We ran RPBE on the (100) surface of HfTiSi2 (Pmn21) (3.7 Å thick) and found that its D(E) averaged from about 0.2 eV below to about 0.2 eV above E_F is 0.676 states/eV per atom.

When PtNiGeSi (Pmm2) is calculated with WC, the D(E) averaged from about 0.2 eV below to about 0.2 eV above E_F is 0.229 states/eV per atom and the average v_F is 6.515 10⁵ m/s.

When hexagonal MgB2 is calculated with PBEsol, the D(E) averaged from about 0.2 eV below to about 0.2 eV above E_F is 0.235 states/eV per atom and the average v_F is 8.407 10⁵ m/s.

We ran PBEsol on the (100) surface of D022 TaAl3 (5.8 Å thick) and found that its D(E) averaged from about 0.2 eV below to about 0.2 eV above E_F is 0.608 states/eV per atom.

When the (111) surface of face-centered cubic Ru (6.6 Å thick) is calculated with PBEsol, the D(E) averaged from about 0.2 eV below to about 0.2 eV above E_F is 0.981 states/eV per atom.

When the (110) surface of PtNiGe2 (Pmc21) (12.4 Å thick) is calculated with r²SCAN, the D(E) averaged from about 0.2 eV below to about 0.2 eV above E_F is 0.305 states/eV per atom.

When the (11-20) surface of MoTiC2 (P-6m2) (3.6 Å film) is calculated with PBEsol, the D(E) averaged from about 0.2 eV below to about 0.2 eV above E_F is 0.649 states/eV per atom.

We ran PBEsol on TiPtCuAl3 (Amm2) and found that its D(E) averaged from about 0.2 eV below to about 0.2 eV above E_F is 0.468 states/eV per atom.